Calculated properties

w-BN (P63mc)
functional: DFT-PBE
lowest optical phonon at the zone centre (negative if imaginary): 472.5 cm⁻¹